Relaxed structures from a DFT study of Mg on C's site next to O on C's site in C (Fd-3m)

They can include metastable forms and reference structures, such as a clean host or a free molecule. Learned potentials proposed many of the starting structures, and made any amorphous part.

A periodic cell (C254MgO, net moment 2 μB), relaxed in HSE06:
256
Lattice="-7.0913 7.0913 7.0913 7.0913 -7.0913 7.0913 7.0913 7.0913 -7.0913" pbc="T T T"
C 7.958 6.043 -4.41
C 6.18 7.983 -4.421
C 5.317 5.311 -3.552
C 8.861 5.252 -3.51
C 5.292 8.865 -3.52
C 4.433 4.432 -2.661
C 6.216 6.196 -2.672
C 4.421 7.975 -2.651
C 7.977 4.397 -2.637
C 7.089 1.767 -1.768
C 5.325 3.547 -1.775
C 8.864 3.527 -1.76
C 3.55 5.327 -1.779
C 7.097 5.312 -1.773
C 5.327 7.092 -1.78
C 3.54 8.859 -1.769
C 2.677 0.913 -0.901
C 6.201 0.885 -0.88
C 9.749 0.884 -0.883
C 0.911 2.695 -0.908
C 4.443 2.669 -0.889
C 7.977 2.65 -0.879
C 11.523 2.658 -0.884
C 6.21 4.435 -0.887
C 9.749 4.43 -0.886
C 2.668 4.451 -0.894
C 4.442 6.209 -0.892
C 2.658 7.974 -0.886
C 4.433 9.742 -0.887
C 2.657 11.494 -0.902
C 1.923 1.945 -0.133
C 3.522 0.002 0.025
C 7.088 0.001 0.005
C 10.633 -0.002 0.002
C 5.316 1.776 0.002
C 8.862 1.769 0.004
C 12.406 1.77 0.002
C 7.094 3.545 0.001
C 0.006 3.557 -0.002
C 3.586 3.595 0
C 1.776 5.328 -0.004
C 5.335 5.334 -0.002
C 0 7.091 0
C 3.55 7.092 -0.003
C 1.772 8.855 -0.001
C 3.549 10.618 -0.003
C 1.763 12.353 -0.026
C 6.203 -0.887 0.889
C 9.747 -0.886 0.889
C 4.426 0.89 0.9
C 7.976 0.886 0.889
C 11.52 0.886 0.887
C 2.706 2.724 0.855
C 6.207 2.663 0.888
C 9.748 2.66 0.887
C 0.886 4.445 0.884
C 7.979 4.434 0.886
C 4.459 4.463 0.882
C 2.662 6.209 0.884
C 6.215 6.213 0.885
C 0.886 7.973 0.886
C 4.437 7.974 0.885
C 2.661 9.734 0.885
C 0.876 11.482 0.878
Mg 1.06 0.879 1.087
C 7.089 -1.774 1.774
O 1.841 -0.463 1.846
C 5.316 0.001 1.774
C 8.862 0.001 1.772
C 12.4 -0.009 1.767
C 3.574 1.824 1.773
C 7.091 1.773 1.772
C 10.633 1.773 1.773
C 8.863 3.546 1.773
C 1.78 3.571 1.765
C 5.338 3.569 1.772
C -0.003 5.327 1.774
C 3.553 5.33 1.771
C 7.099 5.325 1.773
C 1.773 7.091 1.772
C 5.324 7.093 1.773
C -0.002 8.854 1.772
C 3.549 8.855 1.773
C 1.772 10.61 1.773
C -0.034 12.346 1.764
C -0.196 1.968 1.943
C 4.428 -0.886 2.652
C 7.977 -0.883 2.655
C 11.519 -0.89 2.658
C 6.205 0.888 2.66
C 9.748 0.886 2.658
C 0.876 2.708 2.682
C 4.462 2.697 2.66
C 7.977 2.657 2.656
C 11.512 2.665 2.662
C 2.662 4.447 2.66
C 6.216 4.442 2.659
C -0.896 4.451 2.664
C 0.884 6.209 2.661
C 4.435 6.21 2.659
C -0.887 7.974 2.657
C 2.658 7.973 2.659
C 0.884 9.734 2.661
C 4.439 9.738 2.662
C -0.906 11.49 2.659
C 2.667 11.482 2.667
C 2.81 1.081 2.8
C 7.092 -3.544 3.546
C 5.315 -1.774 3.545
C 8.862 -1.764 3.536
C 0.026 -0.005 3.52
C 7.09 0 3.543
C 10.634 -0.001 3.544
C 5.327 1.78 3.547
C 8.862 1.769 3.542
C 7.095 3.543 3.54
C 10.63 3.547 3.548
C 3.552 3.565 3.549
C 1.772 5.328 3.55
C 5.322 5.323 3.545
C 8.862 5.318 3.547
C -3.548 7.093 3.548
C -0.004 7.091 3.55
C 3.543 7.092 3.543
C -1.769 8.857 3.541
C 1.772 8.855 3.549
C 5.322 8.859 3.549
C -0.004 10.616 3.55
C 3.554 0.022 3.551
C 1.779 1.813 3.566
C -0.007 3.585 3.574
C -1.78 5.327 3.551
C 3.552 10.617 3.552
C 6.209 -4.435 4.438
C 9.753 -4.427 4.427
C 4.432 -2.664 4.432
C 7.98 -2.642 4.416
C 2.653 -0.886 4.426
C 6.204 -0.885 4.431
C 9.75 -0.883 4.427
C 0.9 0.887 4.422
C 4.449 0.889 4.448
C 7.976 0.884 4.429
C -0.89 2.665 4.44
C 6.208 2.659 4.432
C 9.747 2.651 4.429
C -2.663 4.433 4.435
C 4.434 4.44 4.435
C 7.976 4.42 4.423
C 0.885 4.454 4.449
C -4.437 6.207 4.438
C -0.893 6.208 4.441
C 2.658 6.208 4.434
C 6.204 6.204 4.431
C -2.649 7.979 4.423
C 0.884 7.974 4.437
C 4.425 7.973 4.427
C -0.887 9.741 4.433
C 2.66 9.738 4.439
C 2.66 2.695 4.456
C 7.099 -5.32 5.329
C 5.321 -3.548 5.321
C 8.862 -3.512 5.292
C 3.545 -1.773 5.314
C 7.091 -1.769 5.314
C 1.775 -0.001 5.315
C 5.325 0.001 5.325
C 8.863 0 5.316
C 0.002 1.773 5.314
C 3.546 1.778 5.324
C 7.091 1.767 5.316
C -1.776 3.547 5.324
C 5.316 3.541 5.317
C 8.861 3.529 5.309
C 1.771 3.565 5.334
C -3.553 5.314 5.321
C -0.003 5.329 5.329
C 3.542 5.322 5.322
C 7.092 5.297 5.304
C -5.323 7.095 5.328
C -1.78 7.093 5.327
C 1.771 7.091 5.323
C 5.302 7.093 5.307
C -3.52 8.862 5.299
C 3.545 8.858 5.321
C 6.205 -2.655 6.205
C 0.889 -0.886 6.202
C 4.43 -0.885 6.203
C 7.977 -0.884 6.202
C -0.88 0.885 6.2
C 2.659 0.887 6.204
C 6.207 0.883 6.207
C 7.976 2.646 6.2
C 0.887 2.661 6.206
C 4.429 2.657 6.208
C -0.887 4.433 6.209
C 2.655 4.439 6.214
C 6.198 4.419 6.202
C -2.671 6.198 6.218
C 0.884 6.209 6.212
C 4.424 6.2 6.205
C 7.959 6.184 6.198
C 6.193 7.958 6.202
C 6.978 6.982 7.019
C 3.542 -3.544 7.091
C 1.773 -1.772 7.09
C 5.314 -1.768 7.09
C 0.006 0.003 7.089
C 3.543 0 7.09
C -1.768 1.768 7.089
C 1.771 1.771 7.092
C 5.315 1.766 7.091
C 0 3.544 7.093
C 3.534 3.537 7.095
C 7.083 3.523 7.084
C -1.772 5.312 7.096
C 1.77 5.322 7.098
C 5.287 5.286 7.095
C 6.176 -4.398 7.981
C 4.415 -2.642 7.977
C 2.654 -0.883 7.978
C 6.201 -0.884 7.977
C 0.888 0.886 7.978
C 4.428 0.883 7.978
C -0.879 2.65 7.979
C 6.198 2.645 7.976
C 2.653 2.654 7.978
C -2.637 4.398 7.978
C 0.885 4.431 7.98
C 4.413 4.412 7.977
C -4.406 6.05 7.96
C 6.171 6.166 7.96
C 5.286 -3.511 8.865
C 3.535 -1.764 8.865
C 1.772 0.002 8.865
C 5.315 -0.001 8.864
C 0.004 1.769 8.865
C 3.54 1.767 8.865
C -1.76 3.527 8.865
C 1.77 3.544 8.865
C 5.304 3.525 8.863
C -3.51 5.255 8.862
C 3.54 5.313 8.863
C 4.426 2.649 9.749
C 2.657 4.432 9.749
C 2.655 -2.656 9.751
C 0.889 -0.883 9.753
C 4.425 -0.882 9.752
C -0.882 0.885 9.753
C 2.656 0.886 9.753
C 0.886 2.658 9.752
C -0.886 4.428 9.751
C 0.002 0 10.641
C 1.773 1.774 10.639
C 3.546 3.545 10.633
C 0.887 0.888 11.53

A periodic cell (C254MgO, charge -1, net moment 1 μB), relaxed in HSE06:
256
Lattice="-7.0913 7.0913 7.0913 7.0913 -7.0913 7.0913 7.0913 7.0913 -7.0913" pbc="T T T"
C 7.957 6.058 -4.414
C 5.318 5.314 -3.552
C 8.859 5.26 -3.515
C 5.29 8.859 -3.515
C 4.433 4.433 -2.662
C 6.216 6.199 -2.671
C 7.976 4.401 -2.64
C 4.417 7.979 -2.645
C 7.089 1.769 -1.769
C 5.324 3.547 -1.776
C 8.864 3.53 -1.762
C 3.549 5.326 -1.779
C 7.095 5.314 -1.773
C 5.324 7.094 -1.779
C 3.537 8.858 -1.766
C 2.683 0.915 -0.913
C 6.2 0.887 -0.881
C 9.751 0.885 -0.883
C 0.914 2.688 -0.907
C 4.442 2.668 -0.891
C 7.978 2.652 -0.88
C 2.666 4.449 -0.894
C 6.209 4.435 -0.888
C 9.75 4.43 -0.887
C 4.44 6.209 -0.892
C 2.655 7.974 -0.885
C 4.431 9.743 -0.886
C 2.657 11.494 -0.904
C 1.936 1.934 -0.149
C 3.521 0.003 0.019
C 7.089 0.003 0.005
C 10.637 0 0.002
C 5.315 1.776 0.001
C 8.864 1.77 0.003
C 0.005 3.548 0.005
C 7.093 3.545 0
C 3.582 3.591 0.001
C 1.774 5.325 -0.003
C 5.333 5.334 -0.002
C -0.001 7.09 0
C 3.548 7.092 -0.003
C 1.77 8.855 -0.001
C 3.548 10.619 -0.004
C 1.76 12.353 -0.032
C 6.201 -0.886 0.889
C 9.749 -0.884 0.889
C 4.422 0.891 0.898
C 7.976 0.887 0.888
C 11.526 0.886 0.887
C -0.908 2.688 0.914
C 2.698 2.715 0.855
C 6.206 2.663 0.887
C 9.751 2.659 0.886
C 0.886 4.44 0.886
C 7.979 4.433 0.885
C 4.456 4.461 0.881
C 2.661 6.208 0.884
C 6.214 6.213 0.883
C 0.885 7.973 0.885
C 4.435 7.975 0.885
C 2.66 9.736 0.885
C 0.876 11.484 0.876
Mg 1.026 0.866 1.026
C 7.089 -1.772 1.773
O 1.839 -0.443 1.839
C 5.314 0.002 1.773
C 8.863 0.002 1.772
C 12.41 -0.001 1.77
C 3.568 1.822 1.774
C 7.091 1.772 1.77
C 10.636 1.774 1.773
C 8.864 3.545 1.77
C 1.772 3.563 1.772
C 5.336 3.568 1.77
C -0.003 5.325 1.774
C 3.551 5.329 1.771
C 7.098 5.325 1.771
C 1.771 7.091 1.772
C 5.323 7.093 1.772
C -0.002 8.855 1.77
C 3.548 8.856 1.772
C 1.771 10.612 1.771
C -0.032 12.353 1.761
C -0.149 1.934 1.937
C 9.749 -2.657 2.656
C 4.425 -0.884 2.652
C 7.977 -0.882 2.654
C 11.524 -0.886 2.656
C -0.914 0.915 2.684
C 6.204 0.888 2.659
C 9.75 0.886 2.657
C 0.855 2.715 2.699
C 4.458 2.695 2.658
C 7.977 2.654 2.653
C 11.515 2.664 2.663
C -0.894 4.449 2.667
C 2.659 4.444 2.659
C 6.215 4.44 2.656
C 9.747 4.434 2.658
C 0.884 6.208 2.661
C 4.433 6.209 2.657
C -0.885 7.974 2.655
C 2.657 7.973 2.657
C 0.884 9.736 2.66
C 4.438 9.739 2.661
C -0.904 11.494 2.657
C 2.665 11.487 2.665
C 2.804 1.086 2.805
C 7.091 -3.544 3.545
C 5.313 -1.772 3.545
C 8.862 -1.764 3.536
C 0.019 0.003 3.521
C 7.089 0 3.543
C 10.635 0.001 3.545
C 5.325 1.78 3.546
C 8.863 1.768 3.541
C 7.095 3.538 3.535
C 10.631 3.546 3.546
C 3.549 3.565 3.549
C -1.779 5.326 3.549
C 5.321 5.323 3.542
C 8.863 5.316 3.542
C -0.003 7.092 3.549
C 3.541 7.093 3.542
C -1.767 8.858 3.537
C 1.772 8.856 3.548
C 5.321 8.859 3.547
C -0.004 10.619 3.548
C 3.551 0.026 3.552
C 1.774 1.822 3.568
C 0.001 3.591 3.582
C 1.771 5.329 3.551
C 3.551 10.619 3.551
C 6.21 -4.436 4.437
C 4.432 -2.663 4.433
C 7.98 -2.642 4.415
C 2.652 -0.884 4.425
C 6.203 -0.885 4.431
C 9.75 -0.883 4.426
C 0.898 0.891 4.423
C 4.448 0.89 4.448
C 7.976 0.883 4.428
C -0.892 2.668 4.442
C 6.207 2.658 4.429
C 9.747 2.651 4.428
C -2.663 4.433 4.434
C 4.433 4.44 4.433
C 7.975 4.413 4.414
C -0.892 6.209 4.441
C 2.657 6.209 4.433
C 6.204 6.202 4.425
C -2.645 7.979 4.417
C 0.884 7.975 4.436
C 4.423 7.973 4.424
C -0.886 9.743 4.432
C 2.66 9.739 4.438
C 2.658 2.695 4.459
C 0.881 4.461 4.457
C 7.099 -5.322 5.326
C 5.322 -3.549 5.322
C 8.86 -3.515 5.291
C 3.544 -1.772 5.314
C 7.09 -1.771 5.315
C 1.773 0.002 5.314
C 5.324 0.002 5.324
C 8.862 -0.001 5.316
C 0.001 1.776 5.315
C 3.545 1.78 5.325
C 7.091 1.767 5.315
C -1.776 3.547 5.324
C 5.315 3.541 5.316
C 8.861 3.528 5.305
C 1.77 3.568 5.336
C -3.552 5.314 5.318
C -0.002 5.334 5.333
C 3.542 5.323 5.321
C 7.094 5.287 5.289
C -1.779 7.094 5.324
C 1.772 7.093 5.323
C 5.302 7.095 5.302
C -3.515 8.859 5.29
C 3.547 8.859 5.322
C 4.437 -4.436 6.21
C 6.207 -2.66 6.208
C 0.888 -0.886 6.202
C 4.431 -0.885 6.203
C 7.977 -0.885 6.202
C -0.881 0.887 6.201
C 2.658 0.888 6.204
C 6.207 0.883 6.207
C 7.975 2.646 6.199
C 0.886 2.663 6.206
C 4.429 2.658 6.208
C -0.888 4.435 6.21
C 2.655 4.44 6.215
C 6.198 4.418 6.198
C -2.672 6.199 6.216
C 0.883 6.213 6.215
C 4.425 6.202 6.204
C 7.952 6.17 6.177
C 6.196 7.952 6.197
C 6.984 6.957 6.984
C 5.326 -5.322 7.1
C 3.545 -3.544 7.092
C 1.773 -1.772 7.089
C 5.314 -1.771 7.09
C 0.005 0.003 7.089
C 3.543 0 7.089
C -1.769 1.769 7.089
C 1.77 1.772 7.091
C 5.315 1.767 7.091
C -0.001 3.545 7.093
C 3.534 3.538 7.095
C 7.082 3.524 7.083
C -1.773 5.313 7.096
C 1.771 5.325 7.098
C 5.289 5.287 7.095
C 4.415 -2.642 7.981
C 2.654 -0.882 7.977
C 6.202 -0.885 7.977
C 0.887 0.887 7.977
C 4.428 0.883 7.977
C 6.199 2.646 7.975
C -0.881 2.652 7.978
C 2.653 2.654 7.977
C -2.64 4.401 7.977
C 0.885 4.433 7.979
C 4.413 4.413 7.975
C -4.415 6.058 7.957
C 6.177 6.17 7.952
C 5.291 -3.515 8.86
C 3.535 -1.764 8.862
C 1.771 0.002 8.863
C 5.315 -0.001 8.863
C 0.003 1.77 8.864
C 3.54 1.768 8.863
C -1.763 3.53 8.864
C 1.77 3.545 8.864
C 5.305 3.528 8.861
C -3.515 5.26 8.859
C 3.542 5.316 8.863
C 0.889 -0.884 9.75
C 4.428 2.651 9.747
C -0.887 4.43 9.75
C 4.426 -0.883 9.751
C -0.883 0.885 9.751
C 2.656 0.886 9.75
C 0.886 2.659 9.751
C 0.002 0 10.637
C 3.545 0.001 10.635
C 1.773 1.774 10.637
C 3.546 3.546 10.632
C 2.655 -0.886 11.524
C 0.887 0.886 11.527
C 2.663 2.664 11.515
C 1.769 -0.001 12.41

A periodic cell (C254MgO, charge -2), relaxed in HSE06:
256
Lattice="-7.0913 7.0913 7.0913 7.0913 -7.0913 7.0913 7.0913 7.0913 -7.0913" pbc="T T T"
C 5.325 7.09 -5.32
C 7.95 6.01 -4.423
C 4.435 6.205 -4.436
C 5.317 5.31 -3.553
C 8.857 5.245 -3.51
C 5.296 8.857 -3.518
C 4.433 4.432 -2.662
C 6.222 6.199 -2.677
C 7.976 4.392 -2.637
C 4.42 7.978 -2.648
C 7.087 1.766 -1.766
C 10.641 1.767 -1.767
C 5.323 3.546 -1.775
C 8.863 3.525 -1.76
C 3.549 5.327 -1.78
C 7.097 5.312 -1.775
C 5.328 7.093 -1.783
C 3.539 8.854 -1.77
C 2.675 0.915 -0.904
C 6.197 0.887 -0.878
C 9.753 0.884 -0.88
C 7.978 2.649 -0.878
C 0.913 2.69 -0.905
C 4.441 2.668 -0.889
C 6.21 4.435 -0.888
C 9.75 4.43 -0.889
C 2.667 4.452 -0.895
C 4.443 6.21 -0.894
C 2.656 7.972 -0.887
C 4.433 9.739 -0.888
C 2.657 11.477 -0.917
C 1.924 1.938 -0.15
C 1.767 12.323 -0.052
C 3.51 0 0.032
C 7.087 0.003 0.007
C 10.64 0 0.005
C 5.312 1.776 0.005
C 8.864 1.769 0.005
C 7.093 3.545 0
C 0.004 3.551 0.004
C 3.581 3.594 0
C 1.774 5.326 -0.004
C 5.334 5.335 -0.002
C 3.55 7.091 -0.004
C 1.77 8.85 -0.003
C 3.55 10.611 -0.007
C 6.198 -0.885 0.89
C 9.75 -0.883 0.891
C 4.414 0.899 0.906
C 7.975 0.887 0.889
C 11.531 0.886 0.889
C -0.905 2.69 0.913
C 2.702 2.721 0.852
C 6.206 2.666 0.888
C 9.752 2.659 0.887
C 0.886 4.442 0.886
C 7.98 4.434 0.884
C 4.458 4.464 0.881
C 2.662 6.208 0.884
C 6.217 6.214 0.883
C 0.884 7.97 0.885
C 4.438 7.973 0.884
C 2.661 9.73 0.883
C 0.87 11.467 0.871
Mg 1.179 0.898 1.179
C 7.087 -1.772 1.773
O 1.76 -0.608 1.76
C 5.306 0.003 1.773
C 8.863 0.003 1.772
C 3.567 1.837 1.794
C 7.089 1.773 1.771
C 10.638 1.773 1.773
C 8.864 3.545 1.77
C 1.771 3.568 1.771
C 5.342 3.576 1.774
C -0.004 5.326 1.774
C 3.552 5.33 1.772
C 7.101 5.327 1.772
C 1.772 7.09 1.772
C 5.325 7.093 1.773
C -0.003 8.85 1.77
C 3.55 8.853 1.773
C 1.77 10.603 1.77
C -0.052 12.323 1.767
C -0.151 1.938 1.925
C 4.412 -0.882 2.647
C 9.749 -2.658 2.656
C 7.975 -0.882 2.653
C -0.905 0.915 2.676
C 6.199 0.889 2.658
C 9.751 0.885 2.655
C 2.741 1.077 2.742
C 0.852 2.721 2.702
C 4.462 2.705 2.652
C 7.976 2.655 2.653
C 2.66 4.447 2.66
C 6.219 4.446 2.656
C 9.747 4.434 2.658
C -0.896 4.452 2.667
C 0.883 6.208 2.662
C 4.436 6.21 2.659
C -0.887 7.972 2.656
C 2.659 7.971 2.659
C 0.883 9.73 2.661
C 4.44 9.735 2.662
C -0.917 11.477 2.657
C 2.666 11.476 2.667
C 7.091 -3.543 3.546
C 5.307 -1.77 3.541
C 8.861 -1.763 3.534
C 0.031 0 3.51
C 3.52 0.045 3.52
C 7.086 0 3.54
C 10.637 0 3.544
C 5.318 1.783 3.541
C 8.863 1.766 3.538
C 7.094 3.541 3.536
C 10.633 3.544 3.545
C -1.78 5.327 3.549
C 5.324 5.325 3.546
C 8.863 5.316 3.544
C 3.546 7.093 3.546
C -1.77 8.854 3.539
C 1.772 8.853 3.55
C -0.008 10.611 3.55
C 1.794 1.837 3.568
C 0 3.594 3.581
C 3.55 3.569 3.551
C 1.772 5.33 3.552
C -0.004 7.091 3.55
C 3.551 10.614 3.552
C 6.211 -4.437 4.44
C 9.753 -4.428 4.426
C 4.431 -2.663 4.431
C 7.98 -2.641 4.415
C 2.647 -0.882 4.413
C 6.198 -0.884 4.428
C 9.751 -0.883 4.425
C 0.906 0.899 4.414
C 4.431 0.887 4.431
C 7.974 0.882 4.426
C 9.747 2.645 4.423
C -0.889 2.668 4.441
C 6.204 2.657 4.427
C -2.662 4.432 4.433
C 4.434 4.443 4.434
C 7.976 4.414 4.417
C -4.436 6.205 4.435
C -0.895 6.21 4.443
C 2.659 6.21 4.436
C 6.208 6.203 4.432
C -2.648 7.978 4.42
C 0.884 7.973 4.438
C 4.431 7.972 4.431
C -0.888 9.739 4.434
C 2.662 9.735 4.44
C 2.651 2.705 4.462
C 0.881 4.464 4.458
C 7.103 -5.32 5.332
C 5.322 -3.548 5.322
C 8.858 -3.512 5.291
C 3.541 -1.77 5.308
C 7.088 -1.769 5.312
C 1.772 0.003 5.307
C 5.317 0.004 5.317
C 8.862 -0.002 5.314
C 0.005 1.776 5.312
C 3.54 1.783 5.319
C 7.088 1.764 5.312
C -1.775 3.546 5.323
C 5.315 3.542 5.315
C 8.862 3.518 5.298
C 1.773 3.576 5.342
C -3.553 5.31 5.318
C -0.003 5.335 5.334
C 3.546 5.325 5.325
C 7.097 5.292 5.299
C -5.321 7.09 5.325
C -1.783 7.093 5.328
C 1.773 7.093 5.325
C 5.315 7.096 5.315
C -3.518 8.857 5.296
C 4.439 -4.437 6.212
C 6.206 -2.658 6.207
C 0.89 -0.885 6.198
C 4.428 -0.884 6.198
C 7.975 -0.885 6.201
C -0.878 0.887 6.198
C 2.657 0.889 6.199
C 6.202 0.881 6.203
C 7.973 2.639 6.195
C 0.888 2.666 6.206
C 4.427 2.657 6.204
C -0.888 4.435 6.21
C 2.655 4.446 6.219
C 6.2 4.418 6.2
C -2.678 6.199 6.222
C 0.883 6.214 6.217
C 4.431 6.203 6.208
C 7.961 6.175 6.193
C 6.217 7.954 6.217
C 7.036 6.994 7.036
C 5.332 -5.32 7.103
C 3.546 -3.543 7.091
C 1.773 -1.772 7.087
C 5.312 -1.769 7.088
C 0.007 0.003 7.087
C 3.54 0 7.086
C 7.088 -0.002 7.089
C -1.767 1.766 7.088
C 1.771 1.773 7.089
C 5.312 1.764 7.088
C 0 3.545 7.094
C 3.536 3.541 7.095
C 7.08 3.514 7.08
C -1.775 5.312 7.097
C 1.772 5.327 7.102
C 5.299 5.292 7.097
C 4.414 -2.641 7.98
C 2.653 -0.882 7.975
C 6.2 -0.885 7.976
C 0.889 0.887 7.976
C 4.425 0.882 7.975
C -0.878 2.649 7.978
C 6.195 2.639 7.974
C 2.653 2.655 7.977
C -2.637 4.392 7.976
C 0.884 4.434 7.981
C 4.417 4.414 7.976
C -4.423 6.01 7.95
C 6.193 6.175 7.961
C 5.291 -3.512 8.859
C 3.534 -1.763 8.861
C 1.772 0.003 8.863
C 5.313 -0.002 8.862
C 0.005 1.769 8.864
C 3.538 1.766 8.863
C -1.76 3.525 8.864
C 1.77 3.545 8.865
C 5.298 3.518 8.862
C -3.51 5.245 8.858
C 3.544 5.316 8.864
C 4.423 2.645 9.747
C 4.426 -4.428 9.753
C 0.891 -0.883 9.751
C 4.424 -0.883 9.751
C -0.881 0.884 9.753
C 2.655 0.885 9.751
C 0.886 2.659 9.752
C -0.889 4.43 9.75
C 0.004 0 10.641
C 3.543 0 10.637
C -1.767 1.767 10.642
C 1.773 1.773 10.639
C 3.544 3.544 10.633
C 0.889 0.886 11.531
